DFT results

When MoCSi (I4mm) is calculated with PBEsol, the near-Fermi-level density of states (DOS, window half-width ≈ 0.4 eV) is 0.405 states/eV per atom. We ran r2SCAN+SOC on TaN (P-6m2) (under -2.4% of biaxial strain in the (0001) plane) and found that its near-Fermi-level density of states (DOS, window half-width ≈ 0.4 eV) is 0.029 states/eV per atom.